First-principles data

r²SCAN+rVV10 run on monoclinic VYCsS4 in P21/m, no. 11 finished: Bader partial charge averaged over Cs sites = 0.84 e, Bader partial charge averaged over Y sites = 2.03 e, Bader partial charge averaged over V sites = 1.54 e, Bader partial charge averaged over S sites = -1.10 e
r2SCAN run on tetragonal Ir5Nb4Hf in P4/mmm, no. 123 finished: ρλ along the worst axis = 8.97 ×10⁻¹⁶ Ω m²
r²SCAN+rVV10 shifted to the HSE06 gap run on NbBr2F2 in Immm finished: zero-frequency electronic refractive index = 2.11, electronic part of the relative permittivity (ε_el) = 4.45, refractive index n (λ = 589 nm) = 2.23, Δn (long-wavelength limit) = 0.553, birefringence at a wavelength of 589 nm = 0.735, reciprocal dispersive power = 11
r2SCAN run on tetragonal Ga6AgBa in P4/mmm, no. 123 finished: shear modulus of elasticity = 30.0 GPa, Young modulus = 76.9 GPa, ν = 0.28, ρ = 6.54 g/cc, hydrostatic bulk modulus = 59.1 GPa, elastic anisotropy index Aᵁ = 0.19
r²SCAN shifted to the HSE06 gap with spin–orbit coupling run on monoclinic USrRa2O6 in P21/c, no. 14 finished: direct optical absorption onset E_onset at 1 μm⁻¹ = 4.46 eV, theoretical blueshift of the absorption onset from the bandgap = 0.67 eV, direct optical absorption onset E_onset at 10 μm⁻¹ = 5.48 eV, 589 nm absorption coefficient due to k-conserving transitions = 0.00 per μm, ideal solar cell efficiency η (thickness L = 0.5 μm, direct absorption) = 0.1 %
r2SCAN run on tetragonal YLaF6 in P42/m, no. 84 finished: V_zz at the La nucleus = -18.5 ×10²¹ V/m², La quadrupolar asymmetry parameter η_Q = 0.80, magnitude of the La quadrupole coupling constant = 92.2 MHz, max. NQR freq. (La) = 18.4 MHz, V_zz at the Y nucleus = 5.79 ×10²¹ V/m², Y quadrupolar asymmetry parameter η_Q = 0.00
r²SCAN+U run on Ba4Sn3MoO12 in I4/mmm finished: hole eff. mass (ab plane) = 12 m0, hole effective mass along c = 3.7 m0
r2SCAN run on orthorhombic bismuth vanadate in Cmcm, no. 63 finished: shear modulus of elasticity = 28.4 GPa, Young modulus = 73.7 GPa, ν = 0.30, ρ = 5.59 g/cc, hydrostatic bulk modulus = 50.5 GPa, elastic anisotropy index Aᵁ = 1.7; vs measured: BiVO4 (C2/c): bulk modulus 150 GPa; BiVO4 (pucherite, Pbcn): density 6.63 g/cm³ (calculated from unit cell, X-ray)
r2SCAN run on tetragonal ZnAu3 in I41/acd, no. 142 finished: electron occupation of the 5d subshell per gold atom = 9.8, Au 5d-band center vs. E_F (occupied states) = -4.76 eV, electron occupation of the 3d subshell per zinc atom = 10, Zn 3d-band center vs. E_F (occupied states) = -7.78 eV
r2SCAN run on hexagonal ZrSc3 in P63/mmc, no. 194 finished: volume per atom = 24.3 Å³/atom
r²SCAN+rVV10 run on GdDyS2Br2 in Pmm2 finished: volume per atom = 29.3 Å³/atom
r2SCAN run on triclinic Rb2B2P2O9 in P-1, no. 2 finished: shortest B–O distance = 1.39 angstrom, shortest P–O distance = 1.49 angstrom, shortest Rb–O distance = 2.85 angstrom